Simulation summary

α-cristobalite SiO2(101) surface with 4.9 single silanol groups/nm², reaction Y-O-H* + SiH(NMe2)3 → Y-O-SiH(NMe2)2* + HNMe2 (next cycle's ligand exchange; following O-H* + YCp3 → O-Y(C5H5)2* + CpH and then O-Y(C5H5)2* + H2O → O-Y(C5H5)(OH)* + CpH and then O-Y(C5H5)(OH)* + H2O → O-Y(OH)2* + CpH; the grafted Y is bonded to three O and one OH of the surface), calculated in a cell of 1.63 square nanometers by transition-state theory on HSE06-D3(BJ)//r²SCAN+rVV10 with a ωB97M-V cluster correction (remark: r2SCAN+rVV10 missed its lab check on barriers; a barrierless path may exist; a higher saddle may lie on the way; a surface group had already gained or lost an atom, unlike in the equation; the reference surface relaxed to a lower form; the starting fragment isn't quite the equation's) -> log10 of the rate constant (s⁻¹) for reaction from the adsorbed state at 100 °C -3.9, log10 of the rate constant (s⁻¹) for reaction from the adsorbed state at 200 °C -0.7, log10 of the rate constant (s⁻¹) for reaction from the adsorbed state at 300 °C 1.4, log10 of the rate constant (s⁻¹) for reaction from the adsorbed state at 400 °C 2.8
bixbyite In2O3(111) with a bridging hydroxyl coverage of 3.4 OH/nm², reaction O-H* + InMe2(OiPr) → O-InMe(OiPr)* + CH4 (first ligand exchange), cell cross-section 1.78 nm² parallel to the surface by transition-state theory on r²SCAN+rVV10 (remark: this method missed its lab check on barriers) -> log10 of the rate constant in s⁻¹ from the adsorbed state at 100 °C -5.7, log10 of the rate constant in s⁻¹ from the adsorbed state at 200 °C -1.7, log10 of the rate constant in s⁻¹ from the adsorbed state at 300 °C 1.0, log10 of the rate constant in s⁻¹ from the adsorbed state at 400 °C 2.8